{"compound": "MgN16O24UZr22", "space_group": "Pm", "method": "r2SCANh", "net moment [μB per atom]": 0.00}
{"compound": "antiperovskite BiMg3N", "method": "r2SCAN", "net moment [μB per atom]": 0.00}
{"compound": "Al3CoNb2", "space_group": "P6_3/mmc", "method": "r2SCAN", "remark": "the magnetic order is undecided", "net moment [μB per atom]": 0.00}
{"compound": "Li28N32Zr17", "space_group": "Cm", "method": "r2SCAN", "net moment [μB per atom]": 0.00}
{"compound": "Al12Ti", "space_group": "Im-3", "method": "r2SCAN", "net moment [μB per atom]": 0.00}
{"compound": "Mo4CdPbB4", "space_group": "I-42m", "method": "r2SCAN", "net moment [μB per atom]": 0.00}
{"compound": "Ti2HgO", "space_group": "R-3m", "method": "r2SCAN", "net moment [μB per atom]": 0.00}
{"compound": "C2Sc3Ti", "space_group": "R-3m", "method": "r2SCAN", "net moment [μB per atom]": 0.00}
{"compound": "Ge2Se3", "space_group": "P-31m", "method": "HSE06", "net moment [μB per atom]": 0.00}
{"compound": "AgO2Pd", "space_group": "I4_1/amd", "method": "r2SCAN", "remark": "the magnetic order is undecided", "net moment [μB per atom]": 0.00}
{"compound": "C6NaSn2Ta7", "space_group": "P-3m1", "method": "r2SCAN", "net moment [μB per atom]": 0.00}
{"compound": "ordered CuBSe0.5S1.5", "space_group": "C2", "method": "r2SCAN", "net moment [μB per atom]": 0.00}